Rh₆In₃B₂Sn₂ (P6̄2m), neutral indium-on-tin antisite defect, 26 atoms/cell by optB88-vdW -> electronic DOS in a window of about ±0.4 eV centered on the Fermi energy 0.382 states/eV per atom